Benchmark for LaFe12B6 (R-3m)

### Lattice constant c
| source | value | notes |
|---|---|---|
| DFT-PBE | 7.474 Å | calculated |
| experiment | 7.604 Å | SrNi12B6 type, 298 K |
| experiment | 7.612 Å | SrNi12B6 type, 298 K |
| experiment | 7.607 Å | SrNi12B6 type, 298 K |

### Lattice constant a
| source | value | notes |
|---|---|---|
| DFT-PBE | 9.617 Å | calculated |
| experiment | 9.61 Å | SrNi12B6 type, 298 K |
| experiment | 9.618 Å | SrNi12B6 type, 298 K |
| experiment | 9.631 Å | SrNi12B6 type, 298 K |